Simulation summary

When cubic ordered Na0.75Li0.25Cl (Pm-3m) is calculated with optB88-vdW (remark: doubtful: the cell and its end members may not have kept one structure), the E_mix (ref. NaCl and LiCl, both Fm-3m) is 22.67 meV atom⁻¹. We ran DFT (r2SCAN) on cubic ordered Na0.25Li0.75Cl (Pm-3m) and found that its E_mix (ref. NaCl and LiCl, both Fm-3m) is 30.42 meV atom⁻¹.